First-principles data

C12H11ClN2O8 [C2/c, no. 15]
functional: DFT-HSE06
computed least direct gap: 4.74 eV
computed band gap with spin-orbit coupling: 4.73 eV

CsCmO2 [P6_3/mmc, no. 194]
functional: DFT-r2SCAN
computed least direct gap: 2.25 eV

CaBi2O5 [Pbca, no. 61]
functional: DFT-HSE06
computed least direct gap: 1.68 eV
computed band gap with spin-orbit coupling: 1.70 eV
computed least direct gap with spin-orbit coupling: 1.70 eV

C21H16N2O [Cc]
functional: DFT-HSE06
computed least direct gap: 2.24 eV
computed band gap with spin-orbit coupling: 2.24 eV

C5H11N13O7 [P-1]
functional: DFT-HSE06
computed least direct gap: 3.54 eV
computed band gap with spin-orbit coupling: 3.53 eV

SrEuBr4 [P2/m]
functional: DFT-HSE06
computed least direct gap: 3.44 eV

CdS2O7 [P21/c]
functional: DFT-HSE06
computed least direct gap: 6.34 eV
computed band gap with spin-orbit coupling: 6.32 eV

RaClF [P4/nmm]
functional: DFT-HSE06
computed least direct gap: 6.97 eV
computed band gap with spin-orbit coupling: 6.86 eV
computed least direct gap with spin-orbit coupling: 6.86 eV